DFT results

| Crystal | System | Functional | Remark | Reacting Hf-I distance at the transition state [Å] | Reacting I-Cu distance at the transition state [Å] |
|---|---|---|---|---|---|
| bare Cu(111) surface | reaction HfI4 → HfI3* + I* at a full inhibitor layer of pyridine (bound by pyridine → C5H4N* + ½ H2; 4.7 per nm²), simulation cell cross-section 1.48 nm² | r2SCAN+rVV10 | the inhibitors move aside, over an unknown barrier | 3.63 | 3.04 |